Calculated properties

Compound	Symmetry	System	Method	Remark	Result	experimental value
BaNb2O6	C2/m	-	GGA-PBEsol	-	electron effective mass m* 1.03 mₑ	-
CsSc2F7	Cmmm	-	HSE	-	computed maximum gap around the Fermi energy 7.894 eV; computed energy gap between occupied and unoccupied states 7.894 eV	-
Mn2Fe3Pt2Ni3	P4mm	(110) surface, 5.5 Å film	r2SCAN+rVV10	not the ground state	work function Φ 4.71 eV	-
InGa2Sb3	Cmc21	-	MACE-MPA-0 (machine-learned potential)	-	frequency of the lowest Γ-point optical mode (negative values denote imaginary frequencies) 36.87 1/cm	-
In5AlP4Sb2	Pmm2	neutral Sb antisite on the In site (next to 3 P and 1 Sb), 24-site supercell	HSE	-	computed maximum gap around the Fermi energy 0.335 eV; computed energy gap between occupied and unoccupied states 0.335 eV; total spin magnetic moment of the cell 0.000 μ_B; largest atomic spin magnetic moment 0.000 μ_B	-
BaZnOS(100)	Pca21	9.4 Å thick	GGA-PBEsol	-	electron affinity 2.36 eV	-
Mg4PbP2As2	P4/mmm	neutral vacancy on the Pb sublattice, 36-site supercell	LDA	-	electronic density of states near the Fermi level (within about 0.4 eV) 0.528 states/eV per atom	-
InSb2O4Br	P4/mmm	neutral vacancy on the Br sublattice, 32-site supercell	r²SCAN	-	mean outward NN displacement Δr around the defect 0.016 angstrom; maximum host-atom displacement 0.080 angstrom	-
Hf4Zn5GaAl6	Cm	distant dopant pair	AM05	doubtful: the average over energy may be far from the value at the Fermi level itself, and can even change the other way	electronic density of states near the Fermi level (within about 0.4 eV) 0.277 states/eV per atom	-
SrRhGa(100)	P4/nmm	4.4 Å thick	GGA-PBEsol	-	work function Φ 3.18 eV	-
ZrHf2S6	P-31m	-	rev-vdW-DF2	-	mean atomic volume 22.1 A^3/atom	-
Cu2CdSiSe3Te	Cm	(010) surface, 12.3 Å film	HSE	-	average nearest-neighbor distance 2.379 angstrom; height difference between the highest and lowest nuclei in the film 12.24 angstrom; shortest interatomic distance d_min 2.213 angstrom	-
La2Ir2Pt2P3	I-4m2	-	PET-MAD-S 1.6 (machine-learned potential)	-	formation energy per atom -1.20 eV atom⁻¹	-
Ba2PN3(001)	P-1	18.8 Å thick	GGA-PBEsol	-	computed smallest valence-to-conduction band gap at the same k-point 1.778 eV	-
V2Mn3CoSi2(11-20)	R3m	5.9 Å thick	r²SCAN	doubtful	surface formation energy 2.35 J/m2	-
SrBi2O6	P63/mcm	(10-11) surface, 6.6 Å film	rev-vdW-DF2	-	ionization potential 6.96 eV	-
ordered GaP0.6As0.4(100)	C2	13.1 Å thick	HSE06@PBE	-	computed smallest valence-to-conduction band gap at the same k-point 1.769 eV	GaP0.6As0.4 (alloy, F-43m): smallest direct gap = 2.16 eV (polycrystal, 1e+17 carriers per cm³, 300 K, electroreflectance)
SrMnTeO6(11-20)	P312	10.2 Å thick	r²SCAN	-	electron affinity 4.90 eV	-
CsAuF6(11-20)	R-3m	12.1 Å thick	TM	-	ionization potential 8.69 eV	-
Cd4Hg3Se2Te5	P1	neutral Te vacancy (site 5 of 5), 28-atom cell	HISS+SOC	-	computed maximum gap around the Fermi energy 1.313 eV; computed energy gap between occupied and unoccupied states 1.313 eV	-
BeZn2Se2Te(11-20)	P3m1	8.0 Å thick	HSE	-	computed bandgap 2.99 eV	-
IrCo	I41/amd	neutral vacancy on the Co sublattice, 36-site supercell	BEEF-vdW	-	electronic density of states near the Fermi level (within about 0.4 eV) 1.283 states/eV per atom; spin polarization near the Fermi level -16.72 %; largest atomic spin magnetic moment 1.049 μ_B	-
Ti2Ni2Al	P4/mbm	-	EAM (force field)	-	Voigt–Reuss–Hill shear modulus 21.19 GPa; aggregate Young's modulus Y (VRH) 58.98 GPa; elastic stiffness coefficient c11 104.7 GPa; elastic stiffness coefficient c12 75.78 GPa; elastic stiffness coefficient c13 89.53 GPa; elastic stiffness coefficient c33 97.47 GPa	-
SnZrCl6	R-3	Cu-for-Sn substitution, site fraction 1/4	MN15	doubtful: the cells may differ in a second way, such as a distortion that only some of them made, so their differences needn't come from the stated change	computed maximum gap around the Fermi energy 3.577 eV; computed energy gap between occupied and unoccupied states 3.577 eV	-